Calculated properties

1. alpha-BeI2 (space group Ibam): r²SCAN+rVV10 bulk modulus 10 GPa